First-principles data

- Mn$_3$Sb$_2$O$_4$I$_4$ (Cmce): r²SCAN+U+rVV10 hole density of states mass 5.6 m_e, effective density of valence states at 300 K 3.3e+20 per cm³, distance to the next valence band of its spin 0.27 eV
- CuTcBr$_6$ (C2/m): r²SCAN+rVV10 hole density of states mass 5.8 m_e, effective density of valence states at 300 K 3.5e+20 per cm³, distance to the next valence band of its spin 0.00 eV
- SnSeS (Pmn2$_1$): r²SCAN+rVV10 hole density of states mass 1.7 m_e, effective density of valence states at 300 K 5.6e+19 per cm³, distance to the next valence band 0.00 eV
- C16H16CdN6O8 (P-1): r²SCAN+rVV10 hole density of states mass 9.8 m_e, effective density of valence states at 300 K 7.7e+20 per cm³, distance to the next valence band 0.03 eV
- C$_{15}$H$_{12}$N$_6$O$_3$Zn (P$\bar{1}$): r²SCAN+rVV10 hole density of states mass 5.2 m_e, effective density of valence states at 300 K 3e+20 per cm³, distance to the next valence band 0.09 eV
- CaIBr (P2$_1$/m): r²SCAN+rVV10 hole density of states mass 1.6 m_e, effective density of valence states at 300 K 4.9e+19 per cm³, distance to the next valence band 0.07 eV
- LiTl$_2$CuS$_2$ (Ibam): r²SCAN+rVV10 hole density of states mass 1.2 m_e, effective density of valence states at 300 K 3.4e+19 per cm³, distance to the next valence band 0.23 eV
- SrMgBr$_4$ (P2/m): r²SCAN+rVV10 hole density of states mass 1.9 m_e, effective density of valence states at 300 K 6.4e+19 per cm³, distance to the next valence band 0.26 eV
- In$_2$Se$_3$ (C2/m): r²SCAN+rVV10 hole density of states mass 1.9 m_e, effective density of valence states at 300 K 6.5e+19 per cm³, distance to the next valence band 0.56 eV
- Mg$_5$ZnCl$_{12}$ (C2/m): r²SCAN+rVV10 hole density of states mass 8.2 m_e, effective density of valence states at 300 K 5.9e+20 per cm³, distance to the next valence band 0.00 eV
- MgCrCl$_4$ (C2/c): r²SCAN+U+rVV10 hole density of states mass 8.6 m_e, effective density of valence states at 300 K 6.4e+20 per cm³, distance to the next valence band of its spin 0.00 eV
- TlTcCl$_4$ (P$\bar{1}$): r²SCAN+rVV10 hole density of states mass 4.0 m_e, effective density of valence states at 300 K 2e+20 per cm³, distance to the next valence band of its spin 0.05 eV
- AgTeSe (P1): r²SCAN+rVV10 hole density of states mass 1.5 m_e, effective density of valence states at 300 K 4.6e+19 per cm³, distance to the next valence band 0.40 eV
- Tl$_2$MnI$_2$Br$_2$ (C2/m): r²SCAN+U+rVV10 hole density of states mass 1.2 m_e, effective density of valence states at 300 K 3.2e+19 per cm³, distance to the next valence band of its spin 0.21 eV
- CrPSeS$_3$ (C2/m): r²SCAN+rVV10 hole density of states mass 2.7 m_e, effective density of valence states at 300 K 1.1e+20 per cm³, distance to the next valence band of its spin 0.10 eV
- Nd(HSeO$_3$)(SeO$_3$)·2H$_2$O (P2$_1$2$_1$2$_1$): r²SCAN+rVV10 hole density of states mass 5.4 m_e, effective density of valence states at 300 K 3.1e+20 per cm³, distance to the next valence band 0.00 eV